DFT results

| Crystal | Space group | Functional | Enthalpy of formation [eV per atom] |
|---|---|---|---|
| rhombohedral Al1 Ga1 Se3 | No. 160 | r²SCAN+rVV10 | -0.8 |
| trigonal Ga5 In3 N2 O9 | No. 156 | hybrid DFT (HSE06) | -1.5 |
| orthorhombic S2 Sc3 Si1 | No. 71 | DFT (r2SCAN) | -1.7 |
| HgCdTeSe | R3m | HSE06+D3 | -0.4 |
| tetragonal Hf1 K1 N1 O1 | No. 129 | DFT (r2SCAN) | -2.2 |
| triclinic Ag1 F8 In1 Zr1 | No. 2 | hybrid DFT (HSE06) | -2.9 |
| rhombohedral As2 Co5 Ga2 | No. 166 | DFT (r2SCAN) | 0.0 |
| triclinic Al2 Cu1 F15 In2 | No. 2 | r²SCAN+rVV10 | -3.0 |